{"compound": "Sn₂Si₃GeN₈", "space_group": "Pm", "method": "HSE06", "remark": "doubtful: it includes the strain energy of another functional's geometry", "energy of mixing from SnGe2N4 and SnSi2N4 in the Pm structure [meV/atom]": -14.40}